Calculated properties

* glassy La18.2Hf9.1Ta7.7O64.9: r2SCAN+rVV10 (remark: a learned potential made the glass) mass density 7.335 g/cm³, tensile modulus 94.9 GPa, average cation coordination number 6.48, average bond length d_avg 2.297 Å, formation energy per atom -3.62 eV/atom